First-principles data

r2SCAN with HSE06's shift gives amorphous Nb17Zr17Te66 oxide (remark: a learned potential made the glass) a theoretical band gap energy by the Tauc method of 3.63 eV and a real part of the refractive index at 633 nm of 2.139. r2SCAN with HSE06's shift gives Te₀.₆₇Si₀.₃₃ glass (remark: a learned potential made the glass; this method failed a lab check: Tauc gap, between like materials) a theoretical band gap energy by the Tauc method of 1.30 eV. r²SCAN predicts that Co₀.₇₂B₀.₁₄Fe₀.₁₄ glass (remark: a learned potential made the glass) has a mass density (ρ) of 8.339 g/cm3, an average CN of 12.3, a bond length averaged over all bonds of 2.448 angstrom and a per-atom formation energy of 0.0484 eV atom⁻¹. r²SCAN gives amorphous Hf75Si25 oxynitride with 16% N (remark: a learned potential made the glass) a static dielectric constant of 15.1. r2SCAN+rVV10 gives amorphous Al77La18Zr5 oxide (remark: a learned potential made the glass) a mass density (ρ) of 4.011 g/cm3, an elastic modulus of 129 GPa, an average cation coordination number of 5.07, a bond length averaged over all bonds of 2.013 angstrom and a per-atom formation energy of -3.36 eV atom⁻¹. r2SCAN+rVV10 gives amorphous Si55H37N8 at 1.890 g/cm³ (remark: a learned potential made the glass) an elastic modulus of 59.1 GPa, a bond length averaged over all bonds of 2.237 angstrom, a per-atom formation energy of 0.0350 eV atom⁻¹ and a pressure (p) of 0.52 GPa. r²SCAN predicts that Ge₀.₅₉Ga₀.₄₁O₁.₇₉ glass (remark: a learned potential made the glass) has a static dielectric constant of 8.84. r2SCAN+rVV10 gives Hf₀.₇₁Ta₀.₂₉O₂.₁₅ glass (remark: a learned potential made the glass) a mass density (ρ) of 9.100 g/cm3, an elastic modulus of 142 GPa, an average cation coordination number of 6.39, a bond length averaged over all bonds of 2.074 angstrom and a per-atom formation energy of -3.51 eV atom⁻¹. r²SCAN predicts that silicon boron aluminum oxynitride glass (Si₀.₆₃B₀.₂₄Al₀.₁₃O₀.₅₁₁N₀.₈₇) (remark: a learned potential made the glass) has a static dielectric constant of 6.75. r2SCAN with HSE06's shift predicts that indium zinc tin oxide glass (Zn/(In+Zn+Sn) = 0.37, Sn/(In+Zn+Sn) = 0.19) (remark: a learned potential made the glass) has a real part of the refractive index at 633 nm of 2.121. HSE predicts that lanthanum silicon aluminum oxynitride glass (La₀.₄₅Si₀.₄Al₀.₁₅O₀.₉₀₄N₀.₅₃₁) (remark: a learned potential made the glass) has a theoretical gap with tail states of 3.99 eV. r2SCAN with HSE06's shift gives Nb₀.₇La₀.₃O₂.₂ glass (remark: a learned potential made the glass) a theoretical band gap energy by the Tauc method of 4.37 eV and a real part of the refractive index at 633 nm of 2.109. r2SCAN with HSE06's shift predicts that amorphous Ga15Sb10Te67Se8 (remark: a learned potential made the glass) has a real part of the refractive index at 1550 nm of 4.338. r2SCAN with HSE06's shift predicts that hafnium zirconium oxide glass (Hf₀.₉Zr₀.₁O₂) (remark: a learned potential made the glass) has a theoretical band gap energy by the Tauc method of 5.28 eV and a real part of the refractive index at 633 nm of 2.115. r2SCAN+D3 gives Te₀.₄₅₁As₀.₂₇Ge₀.₁₈Se₀.₀₉₉ glass (remark: a learned potential made the glass) a ΔE_form of 0.0493 eV atom⁻¹. a learned potential gives amorphous Ge30Ga8S62 a mass density (ρ) of 3.037 g/cm3, a number density (ρ_N) of 38.71 atoms/nm³ and a mean coordination number (MCN) of 2.785. r²SCAN predicts that amorphous In90W10 oxide (remark: a learned potential made the glass) has a static dielectric constant of 15.8. r2SCAN with HSE06's shift predicts that amorphous In79Ga13Al8 oxide (remark: a learned potential made the glass) has a real part of the refractive index at 633 nm of 2.086. r2SCAN with HSE06's shift gives amorphous Sn51In41W8 oxide (remark: a learned potential made the glass) a theoretical band gap energy by the Tauc method of 2.77 eV and a real part of the refractive index at 633 nm of 2.084. r2SCAN with HSE06's shift gives amorphous Hf55Y45 oxynitride with 32% N (remark: a learned potential made the glass) a theoretical band gap energy by the Tauc method of 3.70 eV and a real part of the refractive index at 633 nm of 2.245. r2SCAN with HSE06's shift gives Se₀.₄₈Sb₀.₃₉Ge₀.₁₃ glass (remark: a learned potential made the glass; this method failed a lab check: Tauc gap, between like materials) a theoretical band gap energy by the Tauc method of 0.851 eV. r²SCAN gives Al₀.₅₃Si₀.₃₅Ca₀.₁₂O₁.₆₁ glass (remark: a learned potential made the glass) a static dielectric constant of 7.30. r²SCAN predicts that amorphous Ti86Ba8Zr6 oxide (remark: a learned potential made the glass) has a static dielectric constant of 29.6. r²SCAN predicts that silicon zirconium oxynitride glass (Si₀.₇₅Zr₀.₂₅O₀.₆₈₇N₀.₈₇₅) (remark: a learned potential made the glass) has a static dielectric constant of 9.96. r²SCAN predicts that amorphous In85W8Hf7 oxide (remark: a learned potential made the glass) has a static dielectric constant of 17.9. r2SCAN+rVV10 gives La₀.₅Si₀.₂₇Te₀.₂₃O₁.₇₅ glass (remark: a learned potential made the glass) a mass density (ρ) of 5.245 g/cm3, an elastic modulus of 65.7 GPa, an average cation coordination number of 5.58, a bond length averaged over all bonds of 2.259 angstrom and a per-atom formation energy of -2.96 eV atom⁻¹. r2SCAN with HSE06's shift predicts that amorphous Hf60La40 oxynitride with 46% N (remark: a learned potential made the glass) has a theoretical band gap energy by the Tauc method of 3.22 eV and a real part of the refractive index at 633 nm of 2.382. r2SCAN+rVV10 predicts that Ta₀.₄Ba₀.₃₁Ti₀.₁₇Ge₀.₁₂O₁.₈₉ glass (remark: a learned potential made the glass) has a mass density (ρ) of 6.151 g/cm3, an elastic modulus of 64.4 GPa, an average cation coordination number of 6.21, a bond length averaged over all bonds of 2.292 angstrom and a per-atom formation energy of -3.07 eV atom⁻¹. r²SCAN gives Se₀.₇₉Te₀.₁As₀.₀₆Ge₀.₀₅ glass (remark: a learned potential made the glass) a static dielectric constant of 11.0. r2SCAN with HSE06's shift predicts that Hf₀.₅₄Sc₀.₄₆O₁.₇₇ glass (remark: a learned potential made the glass) has a theoretical band gap energy by the Tauc method of 5.46 eV and a real part of the refractive index at 633 nm of 2.081. r2SCAN with HSE06's shift predicts that Te₀.₃₈Sb₀.₃₄Ge₀.₂₈ glass (remark: a learned potential made the glass; this method failed a lab check: Tauc gap, between like materials) has a theoretical band gap energy by the Tauc method of 0.307 eV. r²SCAN gives silicon lanthanum oxynitride glass (Si₀.₆₅La₀.₃₅O₀.₆₄₄N₀.₇₈₇) (remark: a learned potential made the glass) a static dielectric constant of 15.0.